First-principles data

model native CuO_x surface (Cu₂O(100), 5.6 bridge-bonded OH per nm²) relative to an amorphous SiO₂ surface (4.1 OH per nm²), initial uptake of (2,4-dimethylpentadienyl)(ethylcyclopentadienyl)ruthenium with no inhibitor, precursor partial pressure 10 Pa / transition-state theory on r2SCAN+rVV10 (no better than guessing on published processes) (remark: this method missed its lab check on sticking probabilities; first steps on ideal surfaces, not a film's selectivity; one patch of a glass that a learned potential made; the limits are for a further step that takes 1 s or no time; the slab has a lower form; this approach missed its lab check on selectivity; uptake on SiO2 is rough; uptake on oxidised Cu may be too low) / lower limit of log10 of the uptake rate on oxidised Cu over that on SiO2 (150 °C): -6.5 / upper limit of log10 of the uptake rate on oxidised Cu over that on SiO2 (150 °C): 1.2